compound, case, theory, remark, effective correlation energy U (charge 0) [eV]
H_i near the SiO2/4H-SiC(11-20) interface, "depth 6.8 Å on the 4H-SiC side of interface 1, 1-C/1-Si bonded at q = +1, 4-fold Si bonded at q = -1", r2SCAN, one site in one model; its depth differs with its charge; the same calculation in HSE06 missed its lab check, -1.10